First-principles data

Crystal & Space group & System & Theory & Result \\
\hline
tetragonal Sc$_5$FeZn$_4$ & P4/mmm, tetragonal & (110) surface plane, 6.8-Å-thick slab & HSE06 & mean density of states in a window of roughly ±0.2 eV centred on E$_F$ 0.559 states/eV per atom; near-E$_F$ spin polarization -0.77 %; largest on-site spin moment 2.718 μ_B \\
rhombohedral Pd$_2$AuSi$_4$ & R$\bar{3}$m, rhombohedral & (10$\bar{1}$1) surface plane, 10.0-Å-thick slab & r²SCAN+SOC & mean density of states in a window of roughly ±0.2 eV centred on E$_F$ 0.306 states/eV per atom \\
tetragonal MgSc$_5$Pt$_4$ & P4/mmm, tetragonal & (101) surface plane, 9.8-Å-thick slab & r2SCAN & mean density of states in a window of roughly ±0.2 eV centred on E$_F$ 0.749 states/eV per atom \\
hexagonal Y$_3$PtIn$_3$Sn$_2$ & P$\bar{6}$2m, hexagonal & - & HSE12s & mean density of states in a window of roughly ±0.2 eV centred on E$_F$ 0.496 states/eV per atom \\